First-principles data

crystal & symmetry & method & remark & formation energy from the elements [eV per atom] \\
\hline
Cu4CdHgSi2O8 & #6 & PBEsol+D3(BJ) & doubtful: it includes the strain energy of another functional's geometry & -1.3 \\
Hf2AlSi2 & #71 & PET-OMat-S (machine-learned potential) & - & -0.6 \\
HfTaNiSi2 & #12 & PET-OMat-S (machine-learned potential) & - & -0.8 \\
Mg3IrCu & #63 & PET-OMAD-S (machine-learned potential) & - & -0.2 \\
Y6Pd4MgGa & #139 & DFT (r2SCAN) & - & -0.7 \\
Sn4S4TeSe3 & #6 & rev-vdW-DF2 & - & -0.4 \\
Cs2N3Br & P4/mbm & hybrid DFT (HSE06) & - & -0.7 \\
wolframite-type GaTaO4 & P2/c & hybrid DFT (HSE06) & doubtful: it includes the strain energy of another functional's geometry & -2.6 \\